DFT results

A surface Zr atom (bonded to 6 O, and to S of the adsorbate; 1.3 Å below the adsorbate-free surface's top heavy atom) beside intact adsorbed BuSH on monoclinic ZrO₂(1̄11) hydroxylated to 4.5 bridged OH groups/nm² (surface concentration Γ = 0.75 nm⁻²) was studied in r2SCAN ΔSCF on r2SCAN+rVV10 geometries (remark: its lab check passed, but had no case like this; at best metastable, as a reacted form is lower; a bond of the surface opens; less sure for a transition metal in a compound), where its zirconium 3d5/2 core-electron binding energy shift (ΔCEBE) from the same level in the substrate equals 0.14 eV, its initial-state Zr 3d5/2 chemical shift referenced to the substrate signal equals 0.17 eV and its Zr 3d5/2 final-state shift vs. the substrate line equals -0.03 eV.